r2SCAN gives La2GaN3 (C2/c) a ρ of 6.92 g/cm³, a ΔE vs. competing phases of -26 meV/atom and an atomization energy per atom of 5.43 eV/atom. When La2GaN3 (phase not stated) is measured, the density is 6.97 g/cm³ (167 K, calculated from X-ray cell).